Simulation summary

Crystal & System & Theory & Remark & Onset energy of the oxygen K-edge NEXAFS spectrum at the 0.25 Mb level [eV] & E_centroid (O K-edge XAS, 528–548 eV) [eV] & Photon energy of the 1st of 4 absorption maxima at the oxygen K edge [eV] & Position of the 2nd of 4 oxygen K-edge absorption peaks [eV] & O K-edge photoabsorption peak location (no. 3 of 4) [eV] & 4th peak energy in O K-XANES (of 4 peaks) [eV] \\
\hline
amorphous InGaZnO4 & O atom (neighbours Ga at 1.85 Å (which has 4 O), Zn at 2.10 Å (4 O), Zn at 2.14 Å (5 O), In at 2.22 Å (4 O); 2.32 Å from the defect) at an O vacancy (charge 0; the missing O was bonded to 2 In, 1 Ga and 1 Zn; nearest metals In at 2.0 Å, In at 2.1 Å, Ga at 2.4 Å, Zn at 2.4 Å and In at 3.2 Å), 1 eV broadening, energy scale calibrated to ZnO's measured peak & r2SCAN with a full core hole & such values missed their lab check; a learned potential made the glass & 531.91 & 538.33 & 534.8 & 538.7 & 542.8 & 545.7 \\